First-principles data

formula  system  method  shortest Si–O bond length at the defect [Å]
theta-Al2O3  silicon–gallium defect pair (SiAl–GaAl), charge -1, C1 symmetry  RPBE at r2SCAN's lattice  1.660